Calculated properties

Q: What does r2SCAN with semicore states give for an O atom (bonded to 4 In at 2.12 to 2.43 Å) in In-Ga-Zn oxide (amorphous, 10:1:1 metal atomic ratio) (defect-free, quenched sample 1) (remark: such values missed their lab check; a learned potential made the glass)?
A: The C_Q(¹⁷O) is 2.06 MHz.

Q: What does B2GP-PLYP-D3(BJ)//ωB97X-D3(BJ) give for the gas-phase dissociative ionization e⁻ + RhCp(CO)2 → Rh(CO)2⁺ + Cp + 2 e⁻ (remark: not checked against measurements; a ground state's spin is unsure)?
A: The thermochemical threshold at 0 K is 12.07 eV.

Q: What does PW6B95-D3(BJ)//ωB97X-D3(BJ) give for the homogeneous gas-phase protolytic reaction between WF$_{6}$ and HCOOH producing W(HCOO)F$_{5}$ and HF (remark: the same calculation in ωB97M-V missed its lab check on transition metals' reaction enthalpies)?
A: The ΔH$_{rxn}$ at 298 K is 46.4 kJ mol⁻¹.

Task: estimate the binary-encounter-Bethe (BEB) theory on Hartree-Fock orbitals with an ωB97M-V threshold result for gaseous SiF2Br (name: bromodifluorosilyl radical) (remark: not checked against measurements).
Answer: total electron-impact ionization cross section Q$_{ion}$(10 eV) 0.0307 Å², total electron-impact ionization cross section Q$_{ion}$(12 eV) 0.204 Å², total electron-impact ionization cross section Q$_{ion}$(15 eV) 0.990 Å², total electron-impact ionization cross section Q$_{ion}$(20 eV) 2.45 Å², total electron-impact ionization cross section Q$_{ion}$(30 eV) 4.94 Å² and total electron-impact ionization cross section Q$_{ion}$(50 eV) 7.13 Å²

Q: What does rev-vdW-DF2 give for Al/Sc-terminated Al$_{3}$Sc(111) with adsorbed AlH(CH$_{3}$)$_{2}$Br (remark: this method missed its lab check; some starts fell apart, so it may be short-lived)?
A: The formation energy relative to Al(s), HBr(g), CH$_{4}$(g) and H$_{2}$(g) is -1.51 eV.

Task: estimate the r2SCAN result for the 12 O atoms (those within 4 Å of the defect) at an O vacancy holding one H (charge +1; as H on metal; the missing O was bonded to 4 In; nearest metals In at 1.9 Å, In at 2.3 Å, In at 2.3 Å, In at 2.4 Å and In at 3.8 Å) in In-Ga-Zn oxide (amorphous, 5:1:6 metal atomic ratio) (remark: not checked against measurements; a learned potential made the glass; without the cell's charged background, about 0.2 eV higher per unit of positive charge).
Answer: average defect-induced change in the initial-state O 1s binding energy of the same atoms 0.14 eV

Q: What does RPBE//r2SCAN+rVV10 give for the reaction O(surface) + F2(g) → 2 F(surface) + 1/2 O2(g) on initially clean rutile TiO$_{2}$(110) with 0.9 O atoms per nm² each replaced by 2 F atoms (1.15 nm² cell) (remark: not checked against measurements; a rebuilt layer, which a real surface needn't reach; sensitive to the slab's thickness)?
A: The cumulative average reaction energy up to this coverage, starting from zero is -4.55 eV.

Task: estimate the PBEsol ΔSCF on r2SCAN+rVV10 geometries result for a surface Si atom (bonded to 4 Ti and Si, and to Ga of the adsorbate; level with the adsorbate-free surface's top heavy atom) beside intact adsorbed GaEt3 on clean (001) face of TiSi$_{2}$ in the C54 structure (coverage 0.64 per nm²) (remark: its lab check passed, but had no case like this; the thin slab distorts; the surface is metastable, as it has a lower form; at best metastable, as a reacted form is lower).
Answer: Si 2p3/2 XPS peak position on a Fermi-referenced binding-energy scale calibrated with one measured line 99.26 eV and Si 2p3/2 chemical shift referenced to the substrate's own Si 2p3/2 line 0.11 eV

Task: estimate the r2SCAN+rVV10 result for the reaction Si-O + H2O → Si-OH + H-O of one molecule with one Si-O bond in amorphous SiOₓ with x = 1.5 (modelled as Si44O66) (at one 1.63 Å bond picked for a low product, with the attacked Si bonded to 4 O, and the leaving O to 2 Si at an angle of 153° to the bond, at the transition state) (remark: the glass is a bond-switching model).
Answer: imaginary vibrational frequency with the remaining glass atoms frozen 735 cm-1, Si–O distance for the scissile bond (attacked to departing atom) 2.01 Å, Si–O distance (attacked atom to the molecule's O) 1.79 Å, distance of the transferred hydrogen atom from the molecule's oxygen atom 1.12 Å and interatomic distance between the departing O and the migrating H 1.32 Å

Task: estimate the LAK on r2SCAN geometries result for a Zn atom (neighbours O at 1.86, 1.92 and 2.14 Å; H at 1.70 Å; nearest metal In at 2.97 Å; 1.7 Å from the defect) at an O vacancy holding one H (charge +1; as H on metal; the missing O was bonded to 1 In and 3 Zn; nearest metals Zn at 1.8 Å, Zn at 2.0 Å, In at 2.2 Å, Zn at 2.6 Å and Ga at 3.3 Å) in amorphous InGaZnO4 (remark: such values missed their lab check; a learned potential made the glass).
Answer: ⁶⁷Zn quadrupole coupling constant (C_Q) 28.9 MHz and EFG asymmetry parameter η 0.34

Task: estimate the harmonic transition-state theory on RPBE//rev-vdW-DF2 result for the dissociation of adsorbed CH$_{3}$OH into adsorbed CH$_{3}$O and H on CH$_{2}$CHCH$_{2}$-precovered Mo(110) (2.7 CH$_{2}$CHCH$_{2}$ per nm²) (1.12 nm² cell).
Answer: decadic logarithm of the forward rate coefficient in s⁻¹ at 200 °C 10.5, decadic logarithm of the forward rate coefficient in s⁻¹ at 300 °C 11.0, decadic logarithm of the forward rate coefficient in s⁻¹ at 400 °C 11.3 and 300 °C reverse rate constant per site at unit coverages, log10(k/s⁻¹) -0.7

Task: estimate the PBE0-D3(BJ) result for the gas-phase reaction Be(NEtMe)2 → BeH(NEtMe) + MeN=CHMe.
Answer: absolute wavenumber of the transition state's imaginary normal mode 181 cm-1, transition-state C-H bond length (bond being broken) 2.029 Å, transition-state Be-N bond length (bond being broken) 1.771 Å and Be···H separation in the TS structure for the nascent bond 1.405 Å

Q: What does r2SCAN+rVV10 on r2SCAN geometries give for cleavage through a sheet of Be on Ru sites in the (0001) plane of Ru (P63/mmc) (3.95 Be per nm² or 1 per 4 primitive cells of the plane, neutral cell, cut between atomic planes 2.13 Å apart) (remark: not checked against measurements)?
A: The change in rigid work of separation per Be atom relative to the pure crystal is -0.96 eV, the maximum traction under rigid separation (estimated at the r2SCAN peak-traction opening) is 38.4 GPa and the relative shift of the maximum traction from the pure-crystal value, estimated at the opening of maximum traction in r2SCAN is -8.7 %.

Task: estimate the ωB97M-V//ωB97X-D3(BJ) result for the gas-phase dissociation GeBr2I⁺ → GeBr2⁺ + I (remark: not checked against measurements).
Answer: ΔE$_{diss}$(0 K) 2.45 eV

Q: What does rev-vdW-DF2 give for Cp adsorbed on Si-terminated tetragonal MoSi2(112) (remark: this method missed its lab check; the surface itself rearranges)?
A: The formation energy relative to CH$_{4}$(g) and H$_{2}$(g) is 4.96 eV.

Task: estimate the harmonic transition-state theory on RPBE//rev-vdW-DF2 result for the reaction IrH(PF3)4* → IrH(PF3)3* + PF3* on Ir(111) (remark: no saddle, as the path falls straight to the products; further bonds break past the saddle).
Answer: 300 °C reverse rate constant per site at unit coverages, log10(k/s⁻¹) -16.0 and log10 of the reactive sticking coefficient at 300 °C -19.4

Q: What does r2SCAN give for the I3 (T2) stacking fault on (0001) in Be (beryllium) (P6$_{3}$/mmc) (remark: rough)?
A: The dilatation normal to the fault plane is 0.05 Å.

Q: What does r2SCAN with semicore states give for a Zn atom (bonded to 4 O at 1.89 to 1.97 Å) in In-Ga-Zn oxide (amorphous, 1:3:6 metal atomic ratio) (defect-free, quenched sample 2) (remark: such values missed their lab check; a learned potential made the glass)?
A: The ⁶⁷Zn quadrupole coupling constant (C_Q) is 7.7 MHz.

Task: estimate the optB88-vdW//rev-vdW-DF2 result for the decomposition of surface-bound CO to surface-bound carbon and oxygen atoms on aluminum/nickel-terminated NiAl(110) (remark: not checked against measurements).
Answer: reaction energy with each species adsorbed separately -0.36 eV

Q: What does r2SCAN-D4//ωB97X-D3(BJ) give for the gas-phase dissociation IrCp(C2H4)(CO) → Ir(C2H4)(CO) + Cp (remark: not checked against measurements)?
A: The energy required to break the bond at T = 0 K is 4.06 eV.

Q: What does ωB97M-V//ωB97X-D3(BJ) give for the gas-phase dissociation ZnCl2(C2H4)⁺ (in loosely held pieces) → ZnCl2⁺ + C2H4 (remark: not checked against measurements; DFT may falsely share the charge between the ion's pieces)?
A: The ΔE$_{diss}$(0 K) is 2.21 eV.

Task: estimate the r2SCAN result for a Ga atom (neighbours O at 1.80, 1.81, 1.86 and 1.86 Å; nearest metal Ga at 3.12 Å) in amorphous In-Ga-Zn oxide (In:Ga:Zn = 2:1:2) (defect-free, quenched sample 1) (remark: not checked against measurements; a learned potential made the glass).
Answer: initial-state Ga 1s binding energy relative to the average for gallium in the defect-free film -0.30 eV

Task: estimate the r2SCAN result for InP (F-43m) with Be on 1.56% of the In sites (3.1×10²⁰ cm⁻³) (periodic array of neutral dopants, at the undoped r2SCAN+rVV10 lattice, site symmetry -43m) (remark: not checked against measurements).
Answer: mean bond distance between the beryllium atom and its first neighbours 2.261 Å, Be displacement from the substitutional site 0.00 Å and average first-nearest-neighbor (1NN) distance at the host site prior to substitution 2.549 Å

Task: estimate the r2SCAN+rVV10 result for (0001)-oriented wurtzite Al$_{0.67}$Sc$_{0.33}$N between shorted (111)-oriented platinum electrodes (8 cation planes thick, ordered alloy with zigzag chains of the rarer cation, fcc Pt strained to fit the film, abrupt single-domain model, with 1/3 N removed and 1/3 O added for each outermost cation at its top interface, polarized away from the top interface, planes counted from the interface that the polarization points away from) (remark: not checked against measurements).
Answer: LDOS at E$_{F}$ (cation plane 7) 0.011 per eV per cation and LDOS at E$_{F}$ (cation plane 8) 0.019 per eV per cation